Calculated properties

Formula & Space group & Theory & Result \\
\hline
PuYTl$_2$O$_6$ & Fm$\bar{3}$m & r²SCAN & theoretical electronic band gap 0.98 eV \\
MoBiO$_4$F & P2$_1$/c & r²SCAN & hole effective mass at 8° from the normal to the bc plane 1.5 m_e; hole effective mass m$_h$* at 8° from [001] 2.2 m_e; hole effective mass along b 11 m_e \\